Calculated properties

Task: estimate the HSE06 result for Ag₂Au₃MgSr in C2.
Answer: enthalpy of formation -0.4 eV atom⁻¹

Task: estimate the MACE-MPA-0 (machine-learned potential) result for Cu₃LaO₄ in Pm-3n.
Answer: enthalpy of formation -1.6 eV atom⁻¹

Task: estimate the PET-OMat-S (machine-learned potential) result for Ba₂BiLi₂P in P-6m2.
Answer: enthalpy of formation -0.8 eV atom⁻¹

Q: What does PBEsol give for La2Au6Al in P-3m1?
A: The enthalpy of formation is -0.7 eV atom⁻¹.

Q: What does HSE06 give for CGe₄Si₄Sn in I-4m2 (remark: doubtful: it includes the strain energy of another functional's geometry)?
A: The enthalpy of formation is 0.3 eV atom⁻¹.

Task: estimate the MACE-MPA-0 (machine-learned potential) result for CFe₇InN in P4₂/mmc.
Answer: enthalpy of formation 0.0 eV atom⁻¹

Task: estimate the r²SCAN result for AlLaO₆P₂ in R-3m.
Answer: enthalpy of formation -2.8 eV atom⁻¹

Task: estimate the SevenNet-l3i5 (machine-learned potential) result for CoNi2In in I-4m2 (remark: doubtful: it relaxed to a cell whose proportions differ from the given one's by over 8%).
Answer: enthalpy of formation 0.0 eV atom⁻¹

Q: What does rMS-RPBEl give for AgCu₃Ru₂ in Amm2 (remark: doubtful: it includes the strain energy of another functional's geometry)?
A: The enthalpy of formation is 0.5 eV atom⁻¹.

Q: What does LDA give for Sc2NaInSe4 in P2/m?
A: The enthalpy of formation is -1.4 eV atom⁻¹.

Task: estimate the SevenNet-0 (machine-learned potential) result for BiCuSr in P4/nmm.
Answer: enthalpy of formation -0.5 eV atom⁻¹

Q: What does PBEsol give for CsInZnSe2 in Cmme?
A: The enthalpy of formation is -0.6 eV atom⁻¹.

Task: estimate the PBEsol result for CuLiS in Cmcm.
Answer: enthalpy of formation -0.7 eV atom⁻¹

Q: What does optB88-vdW give for AgAl₄Co₂Ni in Pmm2 (remark: doubtful: it includes the strain energy of another functional's geometry)?
A: The enthalpy of formation is -0.4 eV atom⁻¹.

Q: What does HSE06 give for Au₃GeNaTe₄ in P-43m (remark: doubtful: it includes the strain energy of another functional's geometry)?
A: The enthalpy of formation is 0.0 eV atom⁻¹.

Q: What does r²SCAN give for Ca₃Cd₄In₂ in C2/m?
A: The enthalpy of formation is -0.5 eV atom⁻¹.

Q: What does LDA give for SnYZn in P6₃/mmc (remark: doubtful: it includes the strain energy of another functional's geometry)?
A: The enthalpy of formation is -0.7 eV atom⁻¹.

Q: What does RPA@r2SCAN give for GaMg₂N in R-3m?
A: The enthalpy of formation is -0.5 eV atom⁻¹.

Task: estimate the HSE06 result for In₅O₈Sr in F-43m (remark: doubtful: it includes the strain energy of another functional's geometry).
Answer: enthalpy of formation -1.7 eV atom⁻¹

Q: What does r²SCAN give for CaF₆Mn in C2/m?
A: The enthalpy of formation is -3.3 eV atom⁻¹.

Task: estimate the HSE06 result for Al₄NiRu₂ in R-3m.
Answer: enthalpy of formation -0.6 eV atom⁻¹

Task: estimate the LDA result for TaNb3AsP3 in Cm (remark: doubtful: it includes the strain energy of another functional's geometry).
Answer: enthalpy of formation -1.0 eV atom⁻¹

Q: What does r²SCAN give for Cu₃NiS₂Se₂ in Cmm2?
A: The enthalpy of formation is -0.2 eV atom⁻¹.

Task: estimate the HSE06 result for Ag₂CoSiTe₄ in I-4 (remark: not the ground state).
Answer: enthalpy of formation -0.3 eV atom⁻¹

Q: What does SCAN give for Ruddlesden–Popper Li₂Nb₂O₇Sr in I4/mmm?
A: The enthalpy of formation is -2.9 eV atom⁻¹.

Task: estimate the PBEsol result for Al₆NiTi in C2/m (C2/m ordered phase, 83% dissimilar pairs).
Answer: enthalpy of formation -0.3 eV atom⁻¹

Task: estimate the PBEsol+D3(BJ) result for ordered Mg₀.₅Zn₀.₅O in P3m1 (remark: doubtful: it includes the strain energy of another functional's geometry).
Answer: enthalpy of formation -2.1 eV atom⁻¹

Task: estimate the RPA@r2SCAN result for C₂HfV₂ in R-3m.
Answer: enthalpy of formation -0.6 eV atom⁻¹

Q: What does WC give for Ba₂Ge₂OY₂ in I4/mmm (remark: doubtful: it includes the strain energy of another functional's geometry)?
A: The enthalpy of formation is -1.4 eV atom⁻¹.

Task: estimate the HSE06 result for Cu₃Ta in Fm-3m.
Answer: enthalpy of formation 0.2 eV atom⁻¹

Task: estimate the rVV10 result for SnGe11 in C222 (remark: doubtful: it includes the strain energy of another functional's geometry).
Answer: enthalpy of formation 0.0 eV atom⁻¹

Task: estimate the mBEEF result for Ca₃Ga₃O₁₄SbSi₂ in P321 (remark: doubtful: it includes the strain energy of another functional's geometry).
Answer: enthalpy of formation -2.7 eV atom⁻¹